Calculated properties

With r²SCAN-D4//ωB97X-D3(BJ), we obtain for gaseous TaOBr⁻ (doublet, anion of: bromooxotantalum) a change in electronic energy from doublet to quartet of 0.20 eV.

Calculations on gaseous W(CO)(NO) (name: carbonyl(nitrosyl)tungsten) with PBE0-D3(BJ)//ωB97X-D3(BJ) (remark: the quartet is spin-contaminated, so the true gap may differ much) yield a change in electronic energy from doublet to quartet of 0.27 eV.